Simulation summary

Calculations on an In atom (bonded to 6 O; 3.83 Å from the defect) at interstitial H (charge +1; as a hydroxyl; nearest metals Ga at 2.5 Å, Ga at 2.6 Å, Zn at 2.6 Å, In at 2.7 Å and Ga at 2.9 Å) in low-density a-InGaZnO4 (ρ = 5.24 g/cm³) with LAK on r2SCAN geometries (remark: such values missed their lab check, which had only other elements; a learned potential made the glass) yield a QCC C_Q for In-115 of 242 MHz.